First-principles data

When the Ti_Sn defect in tetragonal magnesium beryllium tin phosphide (MgBeSn2P4) (space group I-4, no. 82) is calculated with the study of a defect (r2SCAN, along one configuration coordinate), the full width at half maximum of the defect emission at room temperature is 0.18 eV.